Simulation summary

HSE06 run on orthorhombic Ca₂Cs₄Cl₄I₃Br [Amm2] finished: mean distance from Br to its nearest neighbour = 2.870 Å
r²SCAN run on triclinic ReAgKBrCl₅ [P1] finished: mean distance from Br to its nearest neighbour = 2.529 Å
GGA-PBEsol run on monoclinic ordered KI₁.₅Br₀.₅ [C2/m] finished: mean distance from Br to its nearest neighbour = 2.728 Å, mean distance from I to its nearest neighbour = 3.016 Å
r²SCAN run on Cs2TaBrCl3I2 [Fmm2] finished: mean distance from Br to its nearest neighbour = 2.589 Å
HSE06 run on triclinic BiInRb₂Br₅Cl [P1] finished: mean distance from Br to its nearest neighbour = 2.874 Å
r²SCAN run on monoclinic CeCs₂I₅Br [Cm] finished: mean distance from Br to its nearest neighbour = 2.764 Å, mean distance from I to its nearest neighbour = 3.026 Å
r²SCAN run on Cs2CeIBr5 [Cm] finished: mean distance from Br to its nearest neighbour = 2.784 Å, mean distance from I to its nearest neighbour = 3.029 Å
r²SCAN+rVV10 run on monoclinic SnTl₂F₂Br₄ [C2/m] finished: mean distance from Br to its nearest neighbour = 2.600 Å
r²SCAN+D3(BJ) run on orthorhombic Os₃O₆BrCl₅ [Fmm2] finished: mean distance from Br to its nearest neighbour = 2.486 Å